We ran r2SCAN on K$_4$FeTe$_3$ in Cmc2$_1$, orthorhombic and found that its net spin moment is 0.00 μB/atom.
We ran r2SCAN on Al$_4$GeC$_2$ in P$\bar{3}$m1, trigonal and found that its ΔE$_f$ is 0.12 eV atom⁻¹.